First-principles data

When the loss of one I atom from adsorbed SiI$_{4}$ to the Co/Si-terminated CoSi(100) surface, leaving SiI$_{3}$* and I* is calculated with harmonic transition-state theory on rev-vdW-DF2 (remark: this method missed its lab check on barriers; further bonds break past the saddle), the log10 of the site-normalized backward rate constant in s⁻¹ at unit coverages, 300 °C is 11.5 and the base-10 logarithm of the reactive sticking coefficient at 300 °C is 0.0.